Calculated properties

r²SCAN predicts that an ordered substitutional alloy with Se occupying 1/16 of the W sites in W (Im-3m, cubic) (charge-neutral W15Se cell with Pm-3m symmetry, uniaxial tensile loading along [100], all other stress components relaxed to zero) has a transverse strain ε_⊥ orthogonal to [010] and the load under an applied tensile strain of 1% of -0.3 %, a transverse strain ε_⊥ orthogonal to [010] and the load under an applied tensile strain of 2.5% of -0.7 %, a transverse strain ε_⊥ orthogonal to [010] and the load under an applied tensile strain of 5% of -1.5 %, a transverse strain ε_⊥ orthogonal to [010] and the load under an applied tensile strain of 7.5% of -2.2 %, a transverse strain ε_⊥ orthogonal to [010] and the load under an applied tensile strain of 10% of -3.0 % and a transverse strain ε_⊥ orthogonal to [010] and the load under an applied tensile strain of 12.5% of -3.8 %. r²SCAN gives orthorhombic IrSi (Pnma, orthorhombic) (MnP structure with b < a < c, under uniaxial tensile stress in the [001] direction) a transverse strain ε_[100] under an applied tensile strain of 1% of 0.0 %, a transverse strain ε_[100] under an applied tensile strain of 2.5% of -0.1 %, a transverse strain ε_[100] under an applied tensile strain of 5% of -0.3 %, a transverse strain ε_[100] under an applied tensile strain of 7.5% of -0.6 %, a transverse strain ε_[100] under an applied tensile strain of 10% of -0.9 % and a transverse strain ε_[100] under an applied tensile strain of 12.5% of -1.3 %.